Calculated properties

Calculations on AlPS4 [P-42c] (+0.8% equibiaxial strain in (001)) with PBE+D3(BJ) (remark: doubtful) yield a c-axis lattice parameter of 8.565 angstrom. With r2SCAN, we obtain for W2Mo2S3Te5 [Pm] (remark: doubtful: it includes the strain energy of another functional's geometry) a formation energy from the elements of -0.5 eV/atom. Calculations on Y2Sc2AlN5 [Cm] (uniaxial [100] strain of -1.2%) with PBEsol yield a volume per atom of 12 Å3/atom. With vdW-DF-cx, we obtain for LaInN2 [P4/mmm] an electronic density of states near the Fermi level (within about 0.2 eV) of 0.352 states/eV per atom and a mean magnitude of the group velocity on the Fermi surface of 3.000 10⁵ m/s.